{"formula": "TaRu", "sg": "C2/c", "xc": "r²SCAN", "computed Eg [eV]": 0.00}
{"formula": "BiTiSe2", "sg": "P-6m2, No. 187", "case": "neutral bismuth vacancy, 36-atom cell, chemical potentials of the pure elements", "xc": "r²SCAN", "remark": "doubtful", "energy of formation [eV]": 0.33}
{"formula": "Co4Hf3Ge2Si2", "sg": "Immm, No. 71", "case": "neutral germanium-on-cobalt antisite, simulation box of 33 atoms", "xc": "r²SCAN", "average outward displacement of the defect's nearest neighbors [angstrom]": 0.055, "largest atomic shift in the host crystal [angstrom]": 0.241}
{"formula": "NbCo3Li2O8", "sg": "P6_3mc, No. 186", "xc": "HSE", "computed widest band gap in the vicinity of the Fermi level [eV]": 3.432, "computed E_gap (HOMO-LUMO) [eV]": 3.432}
{"formula": "Hg2U", "sg": "P6/mmm, No. 191", "case": "(10-10) slab, 17.6 Å thin film", "xc": "PBEsol+SOC", "WF [eV]": 4.58}
{"formula": "SrCaTa2N2O4", "sg": "Pm", "xc": "AM05", "remark": "doubtful: the cell and its end members may not have kept one structure", "mixing energy relative to SrTaNO2 and CaTaNO2 in the Pmc21 structure [meV atom⁻¹]": 7.993}
{"formula": "monoclinic CuBa2Si2O7", "case": "neutral barium vacancy, 24-atom cell, chemical potentials of the pure elements", "xc": "PET-OMat-S (machine-learned potential)", "energy of formation [eV]": 8.28}
{"formula": "Ru4CrTi3", "sg": "P4/mmm, No. 123", "case": "(110) slab, 10.7 Å thin film", "xc": "PET-OMat-S (machine-learned potential)", "E_surf [J/m2]": 2.40}
{"formula": "CoHf6P2", "sg": "P31m, No. 157", "case": "substitutional zirconium on the hafnium site (11-fold site), 1 of 36 replaced", "xc": "r²SCAN", "density of electronic states g(E) within roughly 0.4 eV on either side of the Fermi level [states/eV per atom]": 0.660}
{"formula": "Rh6VMg5", "sg": "Cmmm, No. 65", "xc": "r2SCAN+rVV10", "density of electronic states g(E) within roughly 0.4 eV on either side of the Fermi level [states/eV per atom]": 0.450}
{"formula": "CaSrRb2As2", "sg": "P-4m2, No. 115", "xc": "DD-r2SCANH", "computed widest band gap in the vicinity of the Fermi level [eV]": 2.348, "computed E_gap (HOMO-LUMO) [eV]": 2.348}
{"formula": "ZnCd2SeTe2", "sg": "Cmc2_1, No. 36", "xc": "WC", "directional harmonic mean hole mass ⟨1/mh*⟩⁻¹ [mₑ]": 0.173}